{"formula": "clean Ag(111)", "case": "ordered monolayer of the alcohol C8H18O (R-OH → RO* + ½ H2, R = octyl), 5.56 molecules per nm², 2 per cell", "xc": "rev-vdW-DF2", "remark": "not checked against measurements", "average reaction energy per adsorbate (uncoated surface and gas as reference, negative = favourable) [eV]": -0.32, "ΔE_rxn per unit area (vs uncoated surface + gas, negative if exothermic) [eV/nm²]": -1.8, "substrate work function before coating [eV]": 4.77}
{"formula": "α-Al2O3(0001) (hydroxylated, 15.3 μ-OH/nm²)", "case": "ordered monolayer of the aminosilane C16H34F3NSi (O-H* + R-SiMe2(NMe2) → O-SiMe2R* + HNMe2, R = 12,12,12-trifluorododecyl), 2.56 molecules per nm², 2 per cell", "xc": "rev-vdW-DF2", "remark": "not checked against measurements", "average reaction energy per adsorbate (uncoated surface and gas as reference, negative = favourable) [eV]": -1.13, "ΔE_rxn per unit area (vs uncoated surface + gas, negative if exothermic) [eV/nm²]": -2.9}
{"formula": "bare TiN(100)", "case": "ordered monolayer of C6H6O (R-OH → RO* + ½ H2, R = phenyl), 3.2 molecules per nm², 2 per cell", "xc": "r²SCAN+rVV10 on rev-vdW-DF2 geometries", "remark": "not checked against measurements; a ring has leant over, and binds through its carbons", "average reaction energy per adsorbate (uncoated surface and gas as reference, negative = favourable) [eV]": -2.06}
{"formula": "bare tetragonal SrTiO3(001), SrO-ended", "case": "ordered monolayer of the amine C6H7N (R-NH2 → RNH2*, R = phenyl), 3.3 molecules per nm², 1 per cell", "xc": "r²SCAN+rVV10 on rev-vdW-DF2 geometries", "remark": "not checked against measurements", "average reaction energy per adsorbate (uncoated surface and gas as reference, negative = favourable) [eV]": -1.18}
{"formula": "bare CoSi2(111), ending in a Si-Co-Si trilayer", "case": "ordered monolayer of the amine C8H19N (R-NH2 → RNH2*, R = octyl), 3.28 molecules per nm², 2 per cell", "xc": "r²SCAN+rVV10 on rev-vdW-DF2 geometries", "remark": "not checked against measurements", "average reaction energy per adsorbate (uncoated surface and gas as reference, negative = favourable) [eV]": -1.58, "substrate work function before coating [eV]": 5.34}
{"formula": "clean Ir(111)", "case": "ordered monolayer of the phosphonic acid C7H9O3P (R-PO(OH)2 → RPO3H* + ½ H2, R = benzyl), 5.24 molecules per nm², 2 per cell", "xc": "optB88-vdW on rev-vdW-DF2 geometries", "remark": "not checked against measurements; a thicker slab probably binds a little more strongly", "average reaction energy per adsorbate (uncoated surface and gas as reference, negative = favourable) [eV]": -1.57}
{"formula": "bare NiAl(110) surface", "case": "ordered monolayer of the carboxylic acid C19H38O2 (R-COOH → RCOO* + ½ H2, R = octadecyl), 3.46 molecules per nm², 2 per cell", "xc": "r²SCAN+rVV10 on rev-vdW-DF2 geometries", "remark": "not checked against measurements", "average reaction energy per adsorbate (uncoated surface and gas as reference, negative = favourable) [eV]": -2.93, "substrate work function before coating [eV]": 4.86}
{"formula": "hydroxylated wurtzite ZnO(0001), with 5.6 bridging OH per nm²", "case": "ordered monolayer of the silanetriol C6H8O3Si (O-H* + R-Si(OH)3 → O-Si(OH)2R* + H2O, R = phenyl), 3.7 molecules per nm², 2 per cell", "xc": "BEEF-vdW on rev-vdW-DF2 geometries", "remark": "not checked against measurements; the polar slab has an unscreened field; the silanes aren't cross-linked; protons moved, so the layer isn't quite the equation's product; includes a rearrangement of the surface", "average reaction energy per adsorbate (uncoated surface and gas as reference, negative = favourable) [eV]": -1.44}